crystal	symmetry	theory	result
BaAu₂Al₃	Cmcm	DFT (r2SCAN)	maximum ρλ over the transport axes 61.0 ×10⁻¹⁶ Ω m²
SrCaCu4Al2	P-6m2	DFT (r2SCAN)	maximum ρλ over the transport axes 41.3 ×10⁻¹⁶ Ω m²
PtZn₂	Cmcm	DFT (r2SCAN)	maximum ρλ over the transport axes 15.4 ×10⁻¹⁶ Ω m²
HoTiGe	P4/nmm	DFT (r2SCAN)	maximum ρλ over the transport axes 67.0 ×10⁻¹⁶ Ω m²; spin polarisation of the current -13 %
Ca₄MgIn₃	R3̄m	DFT (r2SCAN)	maximum ρλ over the transport axes 18.9 ×10⁻¹⁶ Ω m²
La₃Ir₂Pd₂Ge₄	Immm	DFT (r2SCAN)	maximum ρλ over the transport axes 34.0 ×10⁻¹⁶ Ω m²
MnAm₂SbO₇	Imma	r2SCAN+U	maximum ρλ over the transport axes 107 ×10⁻¹⁶ Ω m²; spin polarisation of the current 100 %
SrRhBi₂	Cmcm	r2SCAN+rVV10	maximum ρλ over the transport axes 49.7 ×10⁻¹⁶ Ω m²
Fe₂RhCu	I4/mmm	DFT (r2SCAN)	maximum ρλ over the transport axes 9.98 ×10⁻¹⁶ Ω m²; spin polarisation of the current 45 %
Y2WC2	P42/mnm	DFT (r2SCAN)	maximum ρλ over the transport axes 35.4 ×10⁻¹⁶ Ω m²
SrAu11Ge	C2/m	DFT (r2SCAN)	maximum ρλ over the transport axes 20.7 ×10⁻¹⁶ Ω m²
SrRuOsP₂	I4̄m2	DFT (r2SCAN)	maximum ρλ over the transport axes 24.0 ×10⁻¹⁶ Ω m²
CsV3F9	P6/mmm	r2SCAN+U	maximum ρλ over the transport axes 186 ×10⁻¹⁶ Ω m²; spin polarisation of the current 100 %
In₆Ga₈Sn	R3̄	DFT (r2SCAN)	maximum ρλ over the transport axes 12.1 ×10⁻¹⁶ Ω m²
Y₂AgGa₈	P4/mmm	DFT (r2SCAN)	maximum ρλ over the transport axes 20.3 ×10⁻¹⁶ Ω m²
LaPtGe₃	P2/m	DFT (r2SCAN)	maximum ρλ over the transport axes 60.9 ×10⁻¹⁶ Ω m²
Hf₄NiN₂	Cmcm	DFT (r2SCAN)	maximum ρλ over the transport axes 33.4 ×10⁻¹⁶ Ω m²
Zr₂MoB₆	P6/mmm	DFT (r2SCAN)	maximum ρλ over the transport axes 10.4 ×10⁻¹⁶ Ω m²; spin polarisation of the current -16 %
Ni₅Ga₂Al	I4/mmm	DFT (r2SCAN)	maximum ρλ over the transport axes 12.6 ×10⁻¹⁶ Ω m²
Cu₈Zn	I4/mmm	DFT (r2SCAN)	maximum ρλ over the transport axes 8.00 ×10⁻¹⁶ Ω m²
YRh3	P63/mmc	DFT (r2SCAN)	maximum ρλ over the transport axes 16.4 ×10⁻¹⁶ Ω m²
CuGa₄Al	I4/mcm	DFT (r2SCAN)	maximum ρλ over the transport axes 13.0 ×10⁻¹⁶ Ω m²
Fe₉Rh₃B₄	Pm	DFT (r2SCAN)	maximum ρλ over the transport axes 24.5 ×10⁻¹⁶ Ω m²; spin polarisation of the current 51 %
La₂Ru₁₂As₇	P6̄	DFT (r2SCAN)	maximum ρλ over the transport axes 76.3 ×10⁻¹⁶ Ω m²